{"compound": "ordered Hf0.5Zr0.5SiO4", "space_group": "I-4m2", "method": "RPBE", "theoretical band gap [eV]": 4.88}
{"compound": "Ga4PN3", "space_group": "P-43m", "system": "on the lattice of Al4PN3", "method": "HSEsol", "theoretical band gap [eV]": 0.71}
{"compound": "O6 Si2 Ti1", "space_group": "C222", "system": "uniaxial strain ε = -2.4% along [010]", "method": "GW (G0W0@PBE)", "theoretical band gap [eV]": 7.10}
{"compound": "ordered CdSe0.5S0.25Te0.25", "space_group": "Pmm2", "system": "[100] axis strained by +3%, remaining dimensions unchanged", "method": "r²SCAN", "theoretical band gap [eV]": 0.87}